Computed values

Calculations on Li4CoSnO6 (C2) (double counting: following, kelvin: 600) with PBEsol+DMFT at 600 K yield a relative spectral weight of the magnetic ions at the poorer edge of that gap of 75 %.
With PBEsol+DMFT at 600 K, we obtain for MnSrBr4 (No. 10) a relative spectral weight of the magnetic ions at the poorer edge of that gap of 0.0 %.
With PBEsol+DMFT at 600 K, we obtain for orthorhombic YMnO3 (Pnma) (double counting: following, kelvin: 600) a relative spectral weight of the magnetic ions at the poorer edge of that gap of 65 %.
Calculations on Sr2VO3Cl (P4/nmm) (double counting: following, kelvin: 600) with PBEsol+DMFT at 600 K yield a relative spectral weight of the magnetic ions at the poorer edge of that gap of 84 %.
Calculations on MnTlCl3 (No. 62) with PBEsol+DMFT at 600 K yield a relative spectral weight of the magnetic ions at the poorer edge of that gap of 5 %.
With PBEsol+DMFT at 600 K, we obtain for CaFeO2 (P-421m) (double counting: following, kelvin: 600) a relative spectral weight of the magnetic ions at the poorer edge of that gap of 79 %.
Calculations on CaNiPt3O8 (R-3m) with PBEsol+DMFT at 600 K yield a relative spectral weight of the magnetic ions at the poorer edge of that gap of 0.0 %.
Calculations on Ga4MnCdS8 (No. 81) (double counting: following, kelvin: 600) with PBEsol+DMFT at 600 K yield a relative spectral weight of the magnetic ions at the poorer edge of that gap of 5 %.
With PBEsol+DMFT at 600 K, we obtain for Sr2RuO3Cl (P4/nmm) (double counting: following, kelvin: 600) a relative spectral weight of the magnetic ions at the poorer edge of that gap of 0.0 %.
Calculations on thiospinel CoRh2S4 (Fd-3m) (double counting: following, kelvin: 600) with PBEsol+DMFT at 600 K yield a relative spectral weight of the magnetic ions at the poorer edge of that gap of 25 %.
With PBEsol+DMFT at 600 K, we obtain for MoLiCs2Cl6 (No. 44) (double counting: following, kelvin: 600) a relative spectral weight of the magnetic ions at the poorer edge of that gap of 76 %.
With PBEsol+DMFT at 600 K, we obtain for MoCrO4 (No. 65) a relative spectral weight of the magnetic ions at the poorer edge of that gap of 0.0 %.
With PBEsol+DMFT at 600 K, we obtain for KNiO2 (C2/m) (double counting: following, kelvin: 600) a relative spectral weight of the magnetic ions at the poorer edge of that gap of 47 %.
With PBEsol+DMFT at 600 K, we obtain for RhFeSbO6 (No. 102) (double counting: following, kelvin: 600) a relative spectral weight of the magnetic ions at the poorer edge of that gap of 0.0 %.
Calculations on CoLi2TeO6 (No. 1) (double counting: following, kelvin: 600) with PBEsol+DMFT at 600 K yield a relative spectral weight of the magnetic ions at the poorer edge of that gap of 71 %.
With PBEsol+DMFT at 600 K, we obtain for Ti3MnO6 (No. 1) (double counting: following, kelvin: 600) a relative spectral weight of the magnetic ions at the poorer edge of that gap of 75 %.